DFT results

According to LAK on r²SCAN geometries, an O atom (bonded to 2 In and 2 Ga at 1.96 to 2.34 Å) in InGaZnO4 in the amorphous phase (defect-free, quenched sample 5) (remark: such values missed their lab check; a learned potential made the glass) has an oxygen-17 quadrupolar coupling C_Q of 2.55 MHz.